Calculated properties

HISS gives the (111) surface of Sc6In2N [Fm-3m] (10.3 Å film) a work function of 4.04 eV.

r²SCAN+rVV10 predicts that Rh3Ni2CuAl6(001) surface [C2/m] (slab thickness = 18.7 Å) has a work function of 4.91 eV.

HSEsol predicts that Zr3Fe(100) surface [Cmcm] (slab thickness = 4.9 Å) has a work function of 3.31 eV.

HISS gives the (001) surface of Sr8Ca [I4/mmm] (11.8 Å film) a work function of 2.63 eV.

HSE gives Au7Ag5(010) surface [C2/m] (slab thickness = 13.0 Å) a work function of 4.61 eV.

r²SCAN gives RuRhPt2Al4(110) surface [P4mm] (slab thickness = 8.7 Å) a work function of 4.83 eV.

BEEF-vdW predicts that the (101) surface of BaScAs [P4/nmm] (15.9 Å film) has a work function of 2.54 eV.

HISS gives PdFeOTe(101) surface [P4/nmm] (slab thickness = 3.5 Å) (remark: doubtful: this k-mesh is coarse for a metal) a work function of 5.36 eV.

optB88-vdW predicts that Ca2In2Bi3(001) surface [C2/m] (slab thickness = 10.5 Å) has a work function of 4.13 eV.

GGA-PBEsol gives VHfTaC3(100) surface [I4mm] (slab thickness = 7.8 Å) a work function of 3.88 eV.

GGA-PBEsol gives a neutral Cl monovacancy (V(Cl)) in a sheet of ZrCl (cell size N_atoms = 36) (remark: doubtful) a work function of 4.42 eV.

HSE gives SrNi2Ge(11-20) surface [R-3m] (slab thickness = 8.2 Å) a work function of 3.33 eV.

HSE gives Fe3Al2Ge(10-10) surface [P6_3/mmc] (slab thickness = 4.2 Å) a work function of 4.22 eV.

GGA-PBEsol predicts that Ti2ZnGe3(010) surface [Amm2] (slab thickness = 9.1 Å) has a work function of 4.63 eV.

r²SCAN+SOC predicts that NbWMo3(100) surface [I4mm] (slab thickness = 7.9 Å) has a work function of 3.95 eV.

r²SCAN+rVV10 predicts that TiCoAl2(11-20) surface [R-3m] (slab thickness = 6.9 Å) has a work function of 3.88 eV.

HSE predicts that the (010) surface of FeCo6Ga3 [P21/m] (8.0 Å film) has a work function of 4.49 eV.

r²SCAN predicts that a (11-20) surface slab of SrRh2Zn (thickness t ≈ 11 Å (ordered-cell indices)) has a work function of 3.72 eV.

GGA-PBEsol gives TiMnPtAl(110) surface [F-43m] (slab thickness = 6.3 Å) a work function of 4.67 eV.

GGA-PBEsol gives BaFeRhAs2(100) surface [I-4m2] (slab thickness = 7.9 Å) (remark: doubtful) a work function of 3.80 eV.

HSE gives MgCoAs(110) surface [Pnma] (slab thickness = 5.0 Å) a work function of 4.18 eV.

GGA-PBEsol gives Ti2GaN(10-10) surface [P6_3/mmc] (slab thickness = 7.7 Å) a work function of 3.99 eV.

r²SCAN predicts that a 2D sheet of Ni2AsSe2 [P6_3/mmc] (2L) has a work function of 5.36 eV.

HSE gives the (110) surface of NbWMo [C2/m] (7.8 Å film) a work function of 3.96 eV.